NiAgCu2 (R3m) by EAM (force field) → bulk modulus B 117 GPa
Sr4CuPd3 (Pm) by PET-MAD-S 1.6 (machine-learned potential) → bulk modulus B 32 GPa